DFT results

Compound, Space group, Case, Functional, N(E) within ~0.2 eV of EF [states/eV per atom]
YNiGa2, Cmcm, "(001) surface, 6.6 Å film", DFT (PBEsol), 0.906
Zr2InAl, Pmmm, "(1 1 0) facet, 10.0 Å thin film", PBEsol+SOC, 0.968